Computed values

bcc cobalt | DFT (r2SCAN) (remark: doubtful: it includes the strain energy of another functional's geometry) | energy relative to the hcp structure: -43.78 meV/atom
fcc silver | PBE+D3(BJ) (remark: doubtful: it includes the strain energy of another functional's geometry) | energy relative to the hcp structure: -3.18 meV/atom
bcc titanium | GFN1-xTB (tight binding) | energy relative to the hcp structure: 132.6 meV/atom
alpha-iron, started as bcc | DFT (LDA) (remark: doubtful: it includes the strain energy of another functional's geometry) | energy relative to the hcp structure: 128.2 meV/atom
cadmium (space group Fm-3m) | r²SCAN+D3(BJ) (remark: doubtful: it includes the strain energy of another functional's geometry) | energy relative to the hcp structure: 28.63 meV/atom
magnesium (space group R-3m) | MACE-MPA-0 (machine-learned potential) | energy relative to the hcp structure: 3.14 meV/atom
fcc palladium | DFT-PBE (remark: doubtful) | energy relative to the hcp structure: -36.71 meV/atom
hcp copper (space group P63/mmc), started as P-3m1 | PET-MAD-S 1.6 (machine-learned potential) | energy relative to the hcp structure: 0.00 meV/atom
aluminum (space group Im-3m) | DFT-PBEsol (remark: doubtful) | energy relative to the hcp structure: 71.22 meV/atom
bcc ruthenium | DFT-PBEsol (remark: doubtful: it includes the strain energy of another functional's geometry) | energy relative to the hcp structure: 683.0 meV/atom
Be (space group Im-3m) | DFT-PBE (remark: doubtful: it includes the strain energy of another functional's geometry) | energy relative to the hcp structure: 100.7 meV/atom
γ-lanthanum | rSCAN (remark: doubtful: it includes the strain energy of another functional's geometry) | energy relative to the hcp structure: 86.68 meV/atom